shorted TiN/BaTiO3/TiN ferroelectric capacitor (tetragonal P4mm film, all layers (001)-oriented), 17 cation planes thick, ending in TiO2, rock-salt TiN strained to fit the film, abrupt single-domain model, planes counted from the interface that the polarization points away from | r2SCAN+rVV10 (remark: not checked against measurements; the electrode is strained by up to 6.1%) | density of states at the Fermi level in cation plane 1: 0.30 per eV per cation | density of states at the Fermi level in cation plane 2: 0.0031 per eV per cation | density of states at the Fermi level in cation plane 3: 0.067 per eV per cation | density of states at the Fermi level in cation plane 4: 0.0010 per eV per cation | density of states at the Fermi level in cation plane 5: 0.079 per eV per cation | density of states at the Fermi level in cation plane 6: 0.0012 per eV per cation
alpha-Al2O3 (R-3c), Ga atom occupying an Al lattice site, total spin moment of 0 μB in the 0 charge state and 1 μB in the -1 charge state | r2SCAN (remark: one charge is never the lowest (negative U); this method missed its lab check) | transition level above valence band (0/-1): 6.98 eV | transition level below conduction band (0/-1): 0.17 eV
Ru(CH3CH) adsorbed on the Ru(0001) surface | rev-vdW-DF2 | net Bader charge on the adsorbate: -0.14 e | work function change on adsorption (one adsorbate per 1.02 nm²): -0.69 eV | highest harmonic wavenumber of the adsorbate: 2931 cm-1
AlCl3 on the bare (110) surface of rutile TiO2, adsorbed without dissociation, 0.87/nm² | HSE06-D3//r2SCAN+rVV10 (remark: not checked against measurements; depends on the slab's thickness; counts from the monomer, though the vapour can be largely dimers) | adsorption energy (negative if bound): -2.83 eV
loss of one H atom from adsorbed NH2NH to the Rh(111) surface, leaving NH2N* and H* | harmonic transition-state theory on rev-vdW-DF2 (remark: this method missed its lab check on barriers) | log10 of the forward rate constant in s⁻¹ (200 °C): 1.9 | log10 of the forward rate constant in s⁻¹ (300 °C): 3.9 | log10 of the forward rate constant in s⁻¹ (400 °C): 5.4 | log10 of the backward rate constant in s⁻¹ (300 °C, per site at unit coverages): 1.2
one potassium atom on an unsupported, defect-free monolayer of 1T-HfSe2 | RPBE on r2SCAN+rVV10 geometries (remark: the same calculation in r2SCAN+rVV10 missed its lab check) | binding energy (at its deepest site, against the free atom, positive if bound): 2.18 eV
amorphous phase of In-Ga-Zn-O with 3:1:2 cation stoichiometry, Zn atom (bonded to 4 O at 1.89 to 2.06 Å), defect-free, melt-quenched sample 1 | HSE06 on r2SCAN geometries (remark: such values missed their lab check; a learned potential made the glass) | quadrupole coupling C_Q of ⁶⁷Zn: -14.2 MHz
2H-WSe2 (P63/mmc), interstitial Ar | HSE06 (remark: a lower state may be missing; this method missed its lab check) | only stable charge: 0.00 e
SiO2(101) (α-cristobalite, single SiOH: 4.9 nm⁻²), C atom (in a molecule with no bond to the surface; bonded to H, N and C; one of 2 alike) of intact adsorbed pyrrole, 0.61 nm⁻² coverage | r2SCAN ΔSCF on r2SCAN+rVV10 geometries (remark: its lab check passed, but had no case like this) | core-level C 1s binding energy (from the vacuum level of the adsorbate-free surface, calibrated to one measured line): 290.63 eV
TiN(111), with a full layer of O in the places of the next N, after adsorbing 12.9 Cl per nm², reaction Cl(g) → Cl(surface), cell area 0.93 nm² | rev-vdW-DF2//r2SCAN+rVV10 (remark: not checked against measurements; a rebuilt layer, which a real surface needn't reach) | mean reaction energy (from zero up to this coverage): -2.59 eV
sulfur segregated at the Rh(111)∥Ti(0001) coincidence interface, ground-state site, 1 solute atom / 1.00 nm², 16:13 surface-cell match, in-plane rotation 13.9°, strain in Ti 1.6% and 1.6% | r2SCAN (remark: an idealized interface, with no sites tried inside the Ti; a lower, rearranged form isn't counted) | shortest S-Rh distance from the solute: 2.25 Å | shortest S-Ti distance from the solute: 2.28 Å | Bader charge of the S solute: -0.56 e | Hirshfeld magnetic moment of the S solute: 0.00 μB | Voronoi volume of the S solute: 12.1 Å³
scandium gold germanide (ScAuGe) (P63mc), geometry optimized at the r²SCAN level | r2SCAN (remark: its Fermi surface is small, so slight doping could change this greatly) | mean Fermi velocity: 4.28 ×10⁵ m/s
one Pd atom on free-standing monolayer h-BN with a four-atom hole (one B and its three neighbours) | r2SCAN+rVV10 (remark: not checked against measurements; the atom falls into the opening, which then holds it; leaving the opening costs more) | barrier to pass through the sheet from where it lands: 0.00 eV
Fe(CO)3(OH2) → Fe(CO)3 + H2O (gas phase) | r2SCAN-D4//ωB97X-D3(BJ) (remark: not checked against measurements) | bond dissociation energy at 0 K: 0.86 eV
GaSb (F-43m), coherent twin boundary on (111), a rotation twin, with 10×10²⁰ free holes per cm³ | r2SCAN | expansion normal to the fault: 0.026 Å
the gas-phase reaction RhCl(PF3)2 → RhCl(PF3) + PF3 | ωB97M(2)//PBE0-D3(BJ) (remark: not checked against measurements; spin-orbit coupling is treated only roughly; a ground state's spin is unsure) | reaction enthalpy at 298 K: 222.3 kJ/mol